First-principles data

r2SCAN gives Ta2W2Mo2As5P (Cm) (remark: doubtful: it includes the strain energy of another functional's geometry) an energy of mixing from TaWMoP3 and TaWMoAs3 in the Amm2 structure of 9.475 meV/atom.